Calculated properties

According to RPBE-D3//r²SCAN+rVV10, SiMe3(NHSiMe3) adsorbed on bare AlN(10-10) (coverage 0.59 per nm², reacted: split into Si2C5H16N (on Al and N) and CH3 (on Al), 1 Si-C bond opened) (remark: not checked against measurements; other products may be lower) has an energy of reactive adsorption from the gas phase, negative for exothermic adsorption of -3.48 eV.

At the vdW-DF2 level, the clean (0001) surface of titanium with adsorbed chlorotrimethylsilane (coverage 0.84 per nm², reacted: split into SiC3H7 (on Ti), 2 × H (on Ti) and Cl (on Ti), 1 Si-Cl and 2 C-H bonds opened) (remark: the same calculation in r2SCAN+rVV10 missed its lab check; other products may be lower) shows an energy of reactive adsorption from the gas phase, negative for exothermic adsorption of -4.34 eV.

According to vdW-DF2, InCl3 adsorbed on Ru(0001), with a quarter layer of O in hcp hollows (2×2) (coverage 0.99 per nm², reacted: split into In (on Ru) and 3 × Cl (on Ru), 3 In-Cl bonds opened) (remark: not checked against measurements; counts from the monomer, though the vapour can be largely dimers; other products may be lower) has an energy of reactive adsorption from the gas phase, negative for exothermic adsorption of -2.89 eV.

According to HSE06-D3//r²SCAN+rVV10, SnCl4 on Si(100)(2×1) with a single OH and a single H on each dimer, the OH groups aligned on one side of the row (coverage 0.85 per nm², reacted: split into SnCl3 (on Si) and Cl (on Si), 1 Sn-Cl bond opened) (remark: not checked against measurements; other products may be lower) has an energy of reactive adsorption from the gas phase, negative for exothermic adsorption of -1.68 eV.

According to RPBE-D3//r²SCAN+rVV10, InMe3 adsorbed on bare rutile TiO2(110) (coverage 0.87 per nm², reacted: split into InC2H6 (on O) and CH3 (on O), 1 In-C bond opened) (remark: not checked against measurements; electrons probably enter the slab's conduction band, so it's sensitive to the cell and method; depends on the slab's thickness; other products may be lower) has an energy of reactive adsorption from the gas phase, negative for exothermic adsorption of -1.34 eV.

At the HSE06-D3//r²SCAN+rVV10 level, Ta(NMe2)5 adsorbed on amorphous InGaZnO4 with 6.9 OH per nm² (coverage 0.86 per nm², reacted: TaC10H31N5 (with H from the surface, on Ga and O)) (remark: not checked against measurements; one small patch, and a learned potential made the glass; the surface is metastable, as it has a lower form; other products may be lower) shows an energy of reactive adsorption from the gas phase, negative for exothermic adsorption of -1.80 eV.

According to rev-vdW-DF2, SiMe3(OEt) adsorbed on Mo(110), with half a layer of O in threefold hollows (2×1) (coverage 0.89 per nm², reacted: split into SiC3H9 (on O) and C2H5O (on Mo), 1 Si-O bond opened) (remark: not checked against measurements; other products may be lower) has an energy of reactive adsorption from the gas phase, negative for exothermic adsorption of -1.80 eV.

According to HSE06-D3//r²SCAN+rVV10, PhSH adsorbed on hydroxylated monoclinic ZrO2(-111), with 4.5 bridging OH per nm² (coverage 0.75 per nm², reacted: split into C6H5S (on Zr) and H (on O), 1 S-H bond opened) (remark: not checked against measurements; other products may be lower) has an energy of reactive adsorption from the gas phase, negative for exothermic adsorption of -1.88 eV.